Simulation summary

When C7H9N (Fdd2, orthorhombic) is calculated with r²SCAN+D4 (remark: doubtful), the CBM effective mass is 2.75 m_e.

When rock-salt ZrN (Fm-3m) is calculated with PET-OMat-S (machine-learned potential), the ΔH_f is -1.82 eV per atom. Measurements on it find a formation enthalpy of -368.4 kJ/mol (B1).

When ordered CsAl0.5Ga0.5C2O6 (P-1, triclinic) is calculated with G0W0+BSE, the binding energy E_bind of the lowest momentum-direct exciton is 2.198 eV and the refractive index n at 589 nm with electron-hole interaction is 1.644.

We ran DFT (PBEsol) on Zr3CrAl3Si2 (P-62m, hexagonal) and found that its volume per atom is 16.6 Å3/atom.